Calculated properties

Compound	Symmetry	System	Theory	Remark	Result
Rb2HfTe3O12	R-3m	temperature: 300, mass of: Rb, mass: 132.9	Boltzmann equation in r2SCAN, with Rb's mass set to 132.9	-	off-diagonal share of the phonon thermal conductivity at room temperature from r2SCAN Boltzmann transport with one atomic species assigned a different mass 13.63 %; r2SCAN BTE 4ph share of heat-carrying phonon scattering at room temperature with mass substitution on one element 19.6 %; κ-weighted median phonon MFP at room temperature with mass substitution on one element (Boltzmann transport, r2SCAN meta-GGA) 7.1 nm; κ_ph,a (300 K, r2SCAN BTE, modified mass for one atomic species) 2.89 W m⁻¹ K⁻¹; κ_l,b (300 K, BTE, r2SCAN, mass substitution on one element) 2.89 W m⁻¹ K⁻¹; lattice thermal conductivity along the c axis at room temperature (BTE, r2SCAN, one element's mass modified) 2.19 W m⁻¹ K⁻¹
(0 0 1) monoclinic As₄Ba₃Si₂ surface	C2/c	-	r2SCAN	-	VBM depth below vacuum 3.88 eV
Lu(SeO3)F	P-1	-	r2SCAN with the gap of HSE06, with independent particles	-	film extinction coefficient at 193 nm 0.33; thin-film refractive index (n) at λ = 193 nm 2.22
Ag2CuP4O12	C2/c	-	r2SCAN+U	the magnetic order is undecided	magnetic moment 0.05 μ_B/atom